| Crystal | System | Method | Remark | N 1s binding energy (referenced to the vacuum level of the adsorbate-free surface, calibrated to one measured line) [eV] | N 1s BE shift from the substrate signal [eV] | ΔBE_initial(N 1s) vs. substrate peak [eV] | Screening component of the substrate-referenced nitrogen 1s binding-energy shift [eV] |
|---|---|---|---|---|---|---|---|
| clean β-Si₃N₄(0001) slab | N atom (in C11H22HfN3; bonded to 2 C and Hf) of reacted HfCp(NMe2)3 (split into C11H22HfN3 (on N and Si) and H (on N)), coverage 0.67 per nm² | r2SCAN ΔSCF on r2SCAN+rVV10 geometries | its lab check passed, but had no case like this; the surface is metastable, as it has a lower form; other products may be lower | 403.92 | 1.28 | 1.18 | 0.10 |